When gaseous LaCl2(NEt2) (name: dichloro(diethylamido)lanthanum) is calculated with r²SCAN-D4//ωB97X-D3(BJ) (remark: not checked against measurements), the first vertical ionization energy is 7.98 eV, the adiabatic IP is 7.20 eV, the E(neutral) − E(anion) with both at the neutral equilibrium geometry is 0.94 eV, the electron affinity (adiabatic) is 1.01 eV and the anion VDE is 1.10 eV. We ran HSE06 ΔSCF on r²SCAN geometries on a La–N defect pair (La_Zr–N_O) in m-ZrO2 (charge 0, on the O site with 4 Zr at 2.15 to 2.27 Å, atom: N with 1 O at 1.52 Å, 3 Zr at 2.11 to 2.38 Å and 1 La at 2.48 Å, part of the defect) (remark: such values missed their lab check) and found that its N 1s core-level binding energy shift relative to substitutional N on the O site in charge state -1 is 3.02 eV. When an O atom (bonded to 3 Ga; 3.14 Å from the defect) at an O vacancy (charge +2; the missing O was bonded to 2 Ga and 1 Zn; nearest metals Ga at 2.1 Å, Ga at 2.5 Å, Zn at 2.6 Å, Ga at 2.9 Å and Ga at 3.3 Å) in a-GaZnO (Ga:Zn = 5:1) is calculated with HSE06 on r²SCAN geometries (remark: such values missed their lab check; a learned potential made the glass; includes a lasting rearrangement of the glass; the sign means little, as η is near 1), the NQCC C_Q for ¹⁷O is 4.50 MHz. We ran DD-PBE0 on HSE06 geometries on Ga on As's site next to Si on As's site in zinc-blende GaAs (F-43m) (charge 0, spin 1/2, about C1 symmetry, nucleus: Ga with 1 Ga at 2.39 Å and 3 As at 2.43 to 2.49 Å, 2.39 Å from the atom with the most spin) (remark: sensitive to the k-mesh) and found that its spin density integrated over the atom's Voronoi cell is 0.001 electrons. We ran ωB97X-D3(BJ) on the bimolecular oxidative-addition reaction between PtCl2(CO)2(g) and PH3(g) producing PtH(PH2)Cl2(CO)2(g) and found that its 298 K reaction entropy at 1 bar is -135.7 J/(mol K) and its ΔZPE of reaction is 5.5 kJ mol⁻¹. We ran DFT-HSE06 on F on O's site next to N on O's site in α-Al2O3 (R-3c) (charge -1, spin 1/2, about C1 symmetry, nucleus: O with 4 Al at 1.82 to 2.01 Å, 3.46 Å from the atom with the most spin) (remark: this charge is never the stable one) and found that its ¹⁷O A_iso is -22.2 MHz, its anisotropic part b of the ¹⁷O hyperfine interaction (A∥ = a_iso + 2b) is -1.17 MHz, its electric quadrupole interaction constant eQV_zz/h of O-17 is 1.98 MHz, its asymmetry parameter of the electric-field-gradient (EFG) tensor is 0.39, its spin density integrated over the atom's Voronoi cell is 0.021 electrons and its atomic s spin population ρ_s (PAW sphere) is 0.002 electrons. When the O self-interstitial in hexagonal La2O3 (P-3m1) (total magnetization (μB): 0 for q = 0, 1 for q = -1, metastable minimum for q = 0) is calculated with DFT-HSE06 (remark: a lower electronic state was found; one charge is never the lowest (negative U); such values missed their lab check), the reorganization energy in charge state 0, from the optimized geometry of charge state -1 is 2.82 eV. When the reaction Ge-S + NH3 → Ge-NH2 + H-S of one molecule with one Ge-S bond in GeS2 in the amorphous state (one site chosen for a low-lying TS, d(Ge–S) = 2.14 Å, ∠Ge–S–Ge = 100°, 3 S on the attacked Ge, 2 Ge on the leaving S) is calculated with r²SCAN+rVV10 (remark: not checked against measurements; a learned potential made the glass), the pre-reaction complex (PRC) formation energy from the free gas molecule and the empty glass host is -1.95 eV. When one excess Ru atom in NiSi2 (Fm-3m) (in a Ni site, the original Ni pushed off it) is calculated with DFT-r2SCAN, the Bader charge on Ru is -1.36 e, the Ru site moment, m(Ru) is 0 Bohr magnetons, the defect relaxation volume is 9.8 Å³, the minimum Ru-Si distance is 2.41 Å and the minimum Ru-Ni distance is 2.76 Å. We ran RPBE on rescaled r²SCAN geometries on a freestanding (110) thin film (t = 1.01 nm) of Nb3Al (Pm-3n) (11-atomic-layer slab, both surfaces Nb-terminated, unrelaxed spacing of 0.92 Å to the subsurface Al layer, T = 300 K, transport along [001]) (remark: not checked against measurements; functionals differ widely on its moments) and found that its ballistic conductance per unit width at E − E_F = -0.2 eV is 6.04 G₀/nm, its ballistic conductance per unit width at E − E_F = -0.1 eV is 6.68 G₀/nm, its ballistic conductance per unit width at E − E_F = +0.1 eV is 6.12 G₀/nm and its ballistic conductance per unit width at E − E_F = +0.2 eV is 4.31 G₀/nm. When a regular Si atom (as a self-trapping site) near the interface of amorphous HfO2 on amorphous SiO2 (layer: amorphous SiO2, distance from interface 1: 2.2 Å, bonded atoms: 4 O) is calculated with DFT-HSE06 (remark: one site in one model; a metastable level; this method missed its lab check), the optical (vertical) transition level ε_opt(-2→-1) with respect to the valence band maximum of amorphous HfO2 is 3.67 eV, the structural relaxation energy after vertical charging, q = -2 to q = -1 is 1.63 eV and the offset ΔQ of the potential energy minima in the configuration coordinate diagram, -1/-2 is 4.0 amu^½ Å. When the protonolysis reaction AlH(CH3)Cl(g) + H2(g) → AlH2Cl(g) + CH4(g) is calculated with transition-state theory with Eckart tunneling on PBE0-D3(BJ)//ωB97X-D3(BJ) (remark: the same calculation in ωB97M-V missed its lab check on rates), the log10 of the high-pressure-limit rate constant (cm³ molecule⁻¹ s⁻¹) at 100 °C is -26.9, the log10 of the high-pressure-limit rate constant (cm³ molecule⁻¹ s⁻¹) at 200 °C is -23.9, the log10 of the high-pressure-limit rate constant (cm³ molecule⁻¹ s⁻¹) at 300 °C is -21.9 and the log10 of the high-pressure-limit rate constant (cm³ molecule⁻¹ s⁻¹) at 400 °C is -20.5. When the clean In0.5Ga0.5As(110) surface after uptake of 11.0 Cl atoms/nm² (cell area 1.46 nm²) is calculated with r²SCAN+rVV10 (remark: a rebuilt layer, which a real surface needn't reach; the alloy is an ordered stand-in), the mean Bader charge before the modification, lifted surface In bonded to 5 Cl of the added atoms is 0.74 e and the mean q_Bader(In) after modification, lifted surface In bonded to 5 added Cl atoms is 1.70 e. We ran RPBE on a single Mn atom adsorbed on the Cu(111) surface at a biaxial tensile strain of 1.5% (remark: not checked against measurements) and found that its adatom migration barrier for hopping in the most favorable direction is 0.029 eV. We ran DFT-r2SCAN on ZnTe (F-43m) with Na on 3.12% of the Zn sites (5.6×10²⁰ cm⁻³) (periodic array of neutral dopants, at the undoped r2SCAN+rVV10 lattice, no spin-orbit coupling) (remark: the same calculation in HSE06 missed its lab check) and found that its calculated energy gap change due to doping, between the band edges of host character is -0.008 eV. When a single absorbed water molecule in amorphous Ga2O3 (as H2O or 2 OH) is calculated with DFT-r2SCAN (remark: a learned potential made the glass; not checked against measurements, and a related check on crystals missed), the standard deviation over sites neighboring voids of the energy change on splitting the molecule into two hydroxyls is 0.33 eV. We ran r²SCAN+rVV10//rev-vdW-DF2 on NH2NH* on dmpd-precovered Ru(10-15) (1.2 dmpd/nm²) (1.69 nm² cell, dmpd: 2,4-dimethylpentadienyl) (remark: the same calculation in rev-vdW-DF2 missed its lab check on clean surfaces) and found that its ΔE_f [NH3(g)/H2(g) reference] is 0.26 eV. We ran r²SCAN-D4//ωB97X-D3(BJ) on the protonolysis reaction Hf(CH3O)Cl3(g) + CH3OH(g) → Hf(CH3O)2Cl2(g) + HCl(g) (remark: the same calculation in ωB97M-V missed its lab check on activation energies; the saddle lies below the separated products) and found that its activation enthalpy at 298 K relative to the separated reactants on the singlet surface is -2.7 kJ mol⁻¹. When the aqueous conversion of [Co(C7H6N2)(OH)(H2O)3]⁺ (trigonal bipyramidal, quartet, ligand bound by 1 ring N, protonated at ring N) to [Co(C7H5N2)(H2O)5]⁺ (octahedral, quartet, ligand bound by 1 ring N) (balanced by liquid water; ligand, in any protonation state: benzimidazole) is calculated with PBE0-D3(BJ)/SMD//B3LYP-D4 with no outer waters (remark: not checked against measurements), the standard ΔG at 25 °C is 9.2 kJ mol⁻¹. When an O atom (bonded to 3 In; 2.08 Å from the defect) at an O vacancy holding two H (charge +2; as one H on metal and a hydroxyl; the missing O was bonded to 1 In and 2 Ga; nearest metals Ga at 1.9 Å, Ga at 2.2 Å, In at 2.8 Å, In at 3.4 Å and In at 3.5 Å) in amorphous InGaZnO_x (In/Ga/Zn molar ratio 3/1/1) is calculated with DFT-r2SCAN (remark: such values missed their lab check; a learned potential made the glass), the NQCC C_Q for ¹⁷O is 3.33 MHz and the EFG tensor asymmetry is 0.43. We ran ωB97M-V/C-PCM//B3LYP-D4 with no outer waters on [Ce(C2O4)(H2O)6]²⁺ + C2O4²⁻ = [Ce(C2O4)2(H2O)5] + H2O (aqueous) (ligand, in any protonation state: oxalate) (remark: the same calculation in ωB97M-V/SMD missed its lab check) and found that its log10 of the stability constant at 25 °C is 34.7. When tantalum-doped R3m InGaZnO4 with a dopant concentration of 1.4×10²¹ cm⁻³ (11.1% of the gallium sites) (Ga/Zn layer-ordered crystal, periodic neutral dopants on C_s sites, pristine r2SCAN cell, no SOC) is calculated with TASK on r²SCAN geometries (remark: the same calculation in HSE06 missed its lab check; another form is close in energy, and other methods may prefer it), the cc component of the optical mass tensor for undoped host bands rigidly filled to the same electron density is 1.08 m₀ and the conductivity effective mass perpendicular to c (pristine host, rigid-band model, same electron density) is 0.531 m₀. We ran r²SCAN+rVV10 on vacancy-compensated Ca-doped Pca2₁ Hf0.5Zr0.5O2, Ca on 6.25% of cation sites and vacancies on 3.12% of O sites ((001) epitaxial film, biaxial strain of 0%, alloy modelled by one Hf15Zr15Ca2O62 SQS, spatially uniform switching where the spacer layers turn polar and the polar layers turn into spacers) (remark: not checked against measurements) and found that its barrier height for polarization switching is 57.7 meV per formula unit, its E_reversed − E_initial (dopants fixed in place) is 44.1 meV per formula unit and its half the switched polarization along c is 44.7 μC/cm2. We ran PBE0-D3(BJ)//ωB97X-D3(BJ) on the process e⁻ + Co(CF3)(CO)3 → Co(CO)3 + CF3⁻ (dissociative attachment, gas phase) (remark: not checked against measurements; the double hybrid and the other functionals disagree; a ground state's spin is unsure) and found that its thermochemical reaction threshold ΔE(0 K) is 0.30 eV.